| formula | system | functional | theoretical direct band gap [eV] |
|---|---|---|---|
| ilmenite-type zinc metasilicate | under uniaxial strain of +3.6% in the [0001] direction | SOGGA | 3.731 |